First-principles data

low-quartz SiO2 (0001) surface covered with geminal silanols at 9.7 OH groups per nm², etch step (*O)SiF3 + FNO(g) → *ONO + SiF4(g) (FNO breaking the last Si-O back bond; once the site has reacted with 1 HF), 1.44 nm² cell
functional: transition-state theory on rev-vdW-DF2//r2SCAN+rVV10
remark: r2SCAN+rVV10 missed its lab check on barriers; a lower path may exist; this method's largest rise lies between other states
log10 of the rate constant of crossing the barrier in s⁻¹ (from an intermediate, 25 °C): -1.3